{"formula": "aqueous oxidation of the Si-Si bond of Si(GeH3)2(OH)-SiH3 (a cluster model of SiGe) by HO2⁻", "case": "3 further explicit waters, etchant at 1 mol/L, multistep oxidation", "xc": "LC-ωPBE-D3(BJ)/SMD//B3LYP-D4", "remark": "this method missed its lab check; the change with temperature is unreliable", "log10(k_Eyring/s⁻¹) per bond at 80 °C with 1 mol/L etchant": 2.0}
{"formula": "the aqueous cleavage of the Si-N bond of Si(NHSiH3)(OSiH3)(OH)-NHSiH3 (a cluster model of silicon oxynitride) by water (helped by H3PO4)", "case": "3 further explicit waters, etchant at 1 mol/L, associative path", "xc": "r²SCAN-D4/SMD//B3LYP-D4", "remark": "this method missed its lab check; the change with temperature is unreliable; ωB97M-V's Si-N barriers are far below those from measured etch rates", "log10(k_Eyring/s⁻¹) per bond at 80 °C with 1 mol/L etchant": 3.9, "log10(k_Eyring/s⁻¹) per bond at 160 °C with 1 mol/L etchant": 3.5}
{"formula": "cleavage of the In–As bond by HF in water for the In(OH)2(H2O)-AsH2 cluster model of InAs", "case": "3 further explicit waters, etchant at 1 mol/L, a path on which the metal first binds the new group", "xc": "DLPNO-CCSD(T)/CBS//B3LYP-D4 plus ωB97M-V/SMD solvation", "remark": "this method missed its lab check; the change with temperature is unreliable; the metal has fewer neighbors than in many solids, so may react far more easily than its film; the metal may hold too few waters; ωB97M-V's barriers on metals are below measured ones", "log10(k_Eyring/s⁻¹) per bond at 80 °C with 1 mol/L etchant": -2.7}
{"formula": "wet-etch step in which aqueous OH⁻ breaks the Si-O bond of the SiO2 cluster model SiF3-OSi(OH)3", "case": "3 further explicit waters, etchant at 1 mol/L, associative path", "xc": "PBE0-D3(BJ)/SMD//B3LYP-D4", "remark": "this method missed its lab check; the change with temperature is unreliable", "log10(k_Eyring/s⁻¹) per bond at 80 °C with 1 mol/L etchant": 2.3}
{"formula": "water-induced Si–Cl bond scission in the SiH2(SiH3)–Cl cluster model of post-halogen-etch Si in aqueous media", "case": "3 further explicit waters, in pure water, associative path", "xc": "DLPNO-CCSD(T)/CBS//B3LYP-D4 plus ωB97M-V/SMD solvation", "remark": "this method missed its lab check; the change with temperature is unreliable; rough, as its top isn't a saddle", "base-10 logarithm of the per-bond Eyring rate (s⁻¹) in neat water at 80 °C": 6.3, "base-10 logarithm of the per-bond Eyring rate (s⁻¹) in neat water at 160 °C": 6.1}
{"formula": "the aqueous cleavage of the In-O bond of In(OH)2(H2O)-OSn(OH)3 (a cluster model of an oxide of In, Ga, Zn or Sn, such as IGZO or ITO) by HF", "case": "3 further explicit waters, etchant at 1 mol/L, a path on which the metal first binds the new group", "xc": "LC-ωPBE-D3(BJ)/SMD//B3LYP-D4", "remark": "this method missed its lab check; the change with temperature is unreliable; the metal has fewer neighbors than in many solids, so may react far more easily than its film; the metal may hold too few waters; ωB97M-V's barriers on metals are below measured ones; forms with a further bridge, which can be much lower, were left out", "log10(k_Eyring/s⁻¹) per bond at 80 °C with 1 mol/L etchant": 5.2}
{"formula": "aqueous oxidation of the Si-Si bond of Si(SiH3)(OH)2-SiH3 (a cluster model of silicon) by H2O2 with H3O⁺", "case": "3 further explicit waters, etchant at 1 mol/L, its parts already together, multistep oxidation", "xc": "PBE0-D3(BJ)/SMD//B3LYP-D4", "remark": "this method missed its lab check; the change with temperature is unreliable", "log10(k_Eyring/s⁻¹) per bond at 80 °C with 1 mol/L pre-associated etchant": -0.3}
{"formula": "aqueous cleavage of the Si-Si bond of SiH(OH)-SiH2 in the ring SiH(OH)(SiH2)3 (a cluster model of amorphous silicon) by water", "case": "3 further explicit waters, in pure water, direct path with no adduct", "xc": "PBE0-D3(BJ)/SMD//B3LYP-D4", "remark": "this method missed its lab check; the change with temperature is unreliable", "base-10 logarithm of the per-bond Eyring rate (s⁻¹) in neat water at 80 °C": 2.0, "base-10 logarithm of the per-bond Eyring rate (s⁻¹) in neat water at 160 °C": 2.5}